Computed values

formula  system  functional  remark  result
Al(C<sub>2</sub>H<sub>5</sub>)<sub>2</sub>Cl adsorbate on the Al/Rh-terminated RhAl(110) facet  -  detailed balance with unit sticking on optB88-vdW//rev-vdW-DF2  the same calculation in rev-vdW-DF2 missed its lab check on binding energies  log10(k<sub>d</sub>/s⁻¹) for desorption at 200 °C 0.5; log10(k<sub>d</sub>/s⁻¹) for desorption at 300 °C 3.7; log10(k<sub>d</sub>/s⁻¹) for desorption at 400 °C 5.8
pristine Rh(111)  O atom (in CO; bonded to C; one of 2 alike) of reacted Mo(CO)6 (split into C4MoO4 (on Rh) and 2 × CO (on Rh)), areal coverage of 1.01 per square nanometer  RPBE ΔSCF on r²SCAN+rVV10 geometries  its lab check passed, but had no case like this; other products may be lower  O 1s binding energy (referenced to the Fermi level, calibrated to one measured line) 530.29 eV
aqueous oxidation of the Si-Si bond of SiH2-SiH2 in the ring SiH2(SiH2)4 (a cluster model of amorphous silicon) by HO2⁻  3 more waters included explicitly, 1 mol dm⁻³ etchant, oxidation proceeds stepwise  PBE0-D3(BJ)/SMD//B3LYP-D4  this method missed its lab check; the change with temperature is unreliable  common logarithm of the transition-state theory (TST) rate per bond per second in 1 molar etchant at 80 °C 4.8
2-atom Ru nanocluster on the CH<sub>3</sub>-capped Si(111) surface, one CH<sub>3</sub> per top Si atom  most stable flat-lying geometry  r²SCAN+rVV10  the flat form isn't level  r<sub>min</sub>(Ru-Ru) within the cluster 2.12 angstrom; shortest distance to a surface H atom 1.99 angstrom; sum of the Bader charges of the cluster atoms 0.01 e; net Hirshfeld spin moment of the cluster 3.9 μB; metal–support adhesion energy of the whole cluster, with the free cluster held in its adsorbed shape (positive if bound) 0.55 eV
interstitial hydrogen near the interfaces of a HfO<sub>2</sub>/SiO<sub>2</sub> bilayer dielectric on Si(110)  2.7 Å into the amorphous SiO2 from interface 3, the second interface of SiO2 with HfO2, bonded to 1 O at charge +1, bonded to 1 Hf at charge -1  HISS  one site in one model; one charge is only metastable; its depth differs with its charge; the same calculation in HSE06 missed its lab check  Fermi energy relative to the Si VBM at which charge states +1 and 0 are equally stable 2.31 eV
F–Tl pair (neutral atoms, isolated)  lowest electronic state found, relative to the separated-atom limit  scalar-relativistic LDA  not checked against measurements; lacks spin-orbit coupling, which matters here  V(r = 1.5 Å) 1.220 eV; V(r = 1.6 Å) -2.162 eV; V(r = 1.8 Å) -5.357 eV
L12 Au<sub>3</sub>Li  structure optimized with r2SCAN  r²SCAN + Boltzmann transport with a constant mean free path  this method missed its lab check; the mean Hall coefficient's sign depends on the scattering that is assumed; the bands' parts of the mean Hall coefficient nearly cancel, so unequal scattering could change even its sign  low-field ordinary Hall constant at 295 K (positive if hole-like) -0.478 ×10⁻¹⁰ m³/C
Ti-doped monoclinic HfO<sub>2</sub> (P21/c) with 6.25% of cation sites substituted  -1% biaxial strain relative to the polar phase's (001) plane, lowest-energy orientation for this phase, one Hf<sub>30</sub>Ti<sub>2</sub>O<sub>64</sub> SQS cell  r²SCAN+rVV10  -  volumetric mass density 10.075 g/cm^3; effective polar phonon frequency ω<sub>eff</sub> 350 cm⁻¹